First-principles data

Compound, Space group, Theory, Result
Sc₂N, "I4₁/amd, tetragonal", r²SCAN, elastic constant (C11) 234 GPa; elastic constant (C12) 78.5 GPa; elastic constant (C13) 69.1 GPa; elastic constant (C33) 188 GPa; elastic constant (C44) 95.7 GPa; elastic constant (C66) 93.3 GPa
La4SnGe, P21/m, r²SCAN, elastic constant (C46) -0.9 GPa
CsReBr₄, "Pbca, orthorhombic", r2SCAN+rVV10, elastic constant (C11) 13.6 GPa; elastic constant (C12) 10.4 GPa; elastic constant (C13) 9.1 GPa; elastic constant (C22) 19.5 GPa; elastic constant (C23) 5.3 GPa; elastic constant (C33) 21.9 GPa
NaCr₅Se₈, "C2/m, monoclinic", r²SCAN, elastic constant (C11) 85.5 GPa; elastic constant (C12) 28.8 GPa; elastic constant (C13) 36.3 GPa; elastic constant (C22) 121 GPa; elastic constant (C23) 28.1 GPa; elastic constant (C33) 75.8 GPa
Ba₂Fe₆O₁₁, "Pnnm, orthorhombic", r2SCAN+U, elastic constant (C11) 169 GPa; elastic constant (C12) 68.0 GPa; elastic constant (C13) 80.7 GPa; elastic constant (C22) 131 GPa; elastic constant (C23) 62.8 GPa; elastic constant (C33) 185 GPa
La₂NiAg₂, "C2/m, monoclinic", r²SCAN, elastic constant (C46) -3.9 GPa
ScMgPdCu, "F-43m, cubic", r²SCAN, elastic constant (C11) 134 GPa; elastic constant (C12) 81.7 GPa; elastic constant (C44) 44.9 GPa
NbMnRuZn, "F-43m, cubic", r²SCAN, elastic constant (C11) 201 GPa; elastic constant (C12) 153 GPa; elastic constant (C44) 107 GPa